Computed values

With DFT-PBEsol, we obtain for S substituting for Se in AgCuCdSnSe4 [I-4] (1 in 20) a substitution energy of -0.15 eV. With MS-B86bl, we obtain for Lu substituting for Hf in HfSi2C3 [Imm2] (1 in 9) (remark: doubtful: it includes the strain energy of another functional's geometry) a substitution energy of 1.38 eV. With r²SCAN+rVV10, we obtain for a manganese-for-iridium substitution (Mn_Ir) in rutile IrO2 (1 in 8) a substitution energy of -3.05 eV. With MACE-MPA-0 (machine-learned potential), we obtain for a nitrogen-for-sulfur substitution (N_S) (site 3 of 3) in CdZn3S3Te [#8] (1 in 12) a substitution energy of 2.64 eV. Calculations on a tellurium-for-sulfur substitution (Te_S) (2-fold site) in PdGeS2Se [#12] (1 in 12) with DFT (LDA) (remark: doubtful: it includes the strain energy of another functional's geometry) yield a substitution energy of 0.83 eV. Calculations on a hafnium-for-scandium substitution (Hf_Sc) in YScPt2 [#225] (1 in 8) with MACE-MPA-0 (machine-learned potential) yield a substitution energy of 0.53 eV. With DFT-PBEsol, we obtain for O substituting for C (next to 4 Hf and 2 Zr) in Hf2Zr3C5 [C2/m] (1 in 15) a substitution energy of -4.29 eV. With DFT-PBEsol, we obtain for a tin-for-selenium substitution (Sn_Se) (site 2 of 3) in enargite-type Cu3PSe4 (1 in 16) a substitution energy of 1.28 eV. Calculations on a substitutional molybdenum dopant (Mo_Cu) in fcc Cu (1 in 27) with DFT-r2SCAN (remark: doubtful) yield a substitution energy of 2.17 eV. With SevenNet-l3i5 (machine-learned potential), we obtain for a tungsten-for-silicon substitution (W_Si) in CsCl-type RuSi [#221] (1 in 16) a substitution energy of 2.03 eV. With r²SCAN+D3(BJ)-ATM, we obtain for S substituting for O in KBa2BiO [P2/m] (1 in 6) a substitution energy of 1.59 eV. Calculations on an aluminum-for-gallium substitution (Al_Ga) (site 2 of 5) in Y2PdGa7 [#115] (1 in 28) with MACE-MPA-0 (machine-learned potential) yield a substitution energy of -0.05 eV. With DFT-HSE06, we obtain for a strontium-for-molybdenum substitution (Sr_Mo) in majindeite (Mg2Mo3O8) (1 in 6) (remark: doubtful: it includes the strain energy of another functional's geometry) a substitution energy of 1.64 eV. With PET-OMat-S (machine-learned potential), we obtain for a bismuth-for-germanium substitution (Bi_Ge) (5-fold site) in BaPtGe3 [#107] (1 in 15) a substitution energy of 0.44 eV. Calculations on a chlorine-for-oxygen substitution (Cl_O) (6-fold site) in Ba3SrNb2O9 [#164] (1 in 18) with DFT (LDA) (remark: doubtful: it includes the strain energy of another functional's geometry) yield a substitution energy of 3.16 eV. Calculations on a zinc-for-aluminum substitution (Zn_Al) (next to 12 Sc) in Sc5Al3 [#12] (1 in 12) with DFT-PBEsol (remark: doubtful: it relaxed to a cell whose proportions differ from the given one's by over 8%) yield a substitution energy of 0.58 eV.